ZrSSe (S-Zr-Se from the bottom) on ZrSe2 bilayer sliding from AbC AcB to AbC BaC stacking, bottom-up stacking notation, uppercase anions, strained into a commensurate 1×1 cell; HSE06-D3(BJ) on r²SCAN+rVV10 geometries (remark: not checked against measurements); change in the electrostatic potential jump, upper minus lower vacuum -46.9 mV; out-of-plane 2D switchable polarisation (magnitude of ΔPz/2) 0.207 pC/m
WSSe/WSSe bilayer whose lower layer has its S side up and upper layer its S side down (Se-W-S then S-W-Se from the bottom), sliding from AbA BcB to AbA CaC, compressed along the stacking direction at 1 GPa, stacking written bottom first, anions in caps; HSE06-D3(BJ) on r²SCAN+rVV10 geometries (remark: not checked against measurements); change in the electrostatic potential jump, upper minus lower vacuum 147.4 mV; out-of-plane 2D switchable polarisation (magnitude of ΔPz/2) 0.653 pC/m